Ba2 Fe1 O5 Sc1 (P21/m, monoclinic) by r2SCAN+U -> Curie-Weiss temperature θCW -34 K
Ce1 Li1 Po2 (R-3m, rhombohedral) by r2SCAN+rVV10 -> mean net atomic charge of Li from Bader analysis 0.90 e, mean net atomic charge of Ce from Bader analysis 1.62 e, mean net atomic charge of Po from Bader analysis -1.26 e
Ni4 Sm1 Sn2 (I4/mcm, tetragonal) by r²SCAN -> B0 136 GPa
Ir1 Mg8 Sn2 (Immm, orthorhombic) by r²SCAN -> shear modulus 23.9 GPa, Young's modulus (Y) 62.3 GPa, Poisson's ratio 0.30, ρ_calc 4.46 g/cm³, bulk modulus (K) 52.5 GPa, elastic anisotropy (universal index) 1.4
Ga2 Nb2 Y1 (I4/mmm, tetragonal) by r²SCAN -> electron occupation of the 4d subshell per yttrium atom 2.0, EF-referenced center of mass of the occupied Y 4d partial DOS -1.67 eV, electron occupation of the 4d subshell per niobium atom 4.3, EF-referenced center of mass of the occupied Nb 4d partial DOS -1.50 eV, electron occupation of the 4s subshell per gallium atom 1.0, EF-referenced center of mass of the occupied Ga 4s partial DOS -6.63 eV
Fr1 I3 V1 (P63/mmc, hexagonal) by r2SCAN+U+rVV10 -> ΔEf -1.2 eV per atom
Ba1 Cd2 Ge2 Li2 (R-3m, rhombohedral) by r²SCAN -> volume per atom 23 Å^3/atom
Cu5 Pt5 Y2 (Pmmm, orthorhombic) by r²SCAN -> CIELAB lightness 83, CIELAB a* 0.00, b* 0.00, C*ab 0.00